Calculated properties

BeHg₃Se₂Te₂ (R3m); PET-MAD-S 1.6 (machine-learned potential); ΔEf: -0.23 eV atom⁻¹
AuH₄WNS₄ (I4̄); SCAN+rVV10; ΔEf: -0.44 eV atom⁻¹